r2SCAN meta-GGA gives tetragonal YPdAl6 intermetallic (space group P4/mmm) a small-sphere absorption in water over the 400–700 nm range of 11 μm²/μm³ and a small-sphere absorption in water over the 700–1350 nm range of 4.0 μm²/μm³.

r2SCAN+rVV10 gives Ba2AgSe3 (space group Cmcm) a small-sphere absorption in water over the 400–700 nm range of 2.0 μm²/μm³ and a small-sphere absorption in water over the 700–1350 nm range of 16 μm²/μm³.